First-principles data

| formula | space group | case | method | remark | result |
|---|---|---|---|---|---|
| rhombohedral LaFe2BiO6 | R-3 | - | PET-OMat-S (machine-learned potential) | not the ground state | Hill shear modulus 46.26 GPa; VRH Young's modulus 123.0 GPa; C11 208.8 GPa; C12 101.3 GPa; C13 74.65 GPa; C33 172.4 GPa |
| tetragonal RbKSnCl6 | I-4 | - | GGA-PBEsol | - | Hill shear modulus 4.51 GPa; VRH Young's modulus 12.01 GPa; C11 21.12 GPa; C12 5.73 GPa; C13 9.14 GPa |
| rhombohedral Ru3NiGa4 | R-3m | - | SevenNet-l3i5 (machine-learned potential) | - | Hill shear modulus 37.04 GPa; VRH Young's modulus 104.2 GPa; C11 232.6 GPa; C12 165.8 GPa; C13 155.8 GPa; C33 255.8 GPa |
| rhombohedral CrB3 | R-3m | fixed MoB3 cell | SevenNet-0 (machine-learned potential) | - | Hill shear modulus 66.10 GPa; VRH Young's modulus 156.9 GPa; C11 322.2 GPa; C12 131.5 GPa; C13 12.60 GPa; C33 63.47 GPa |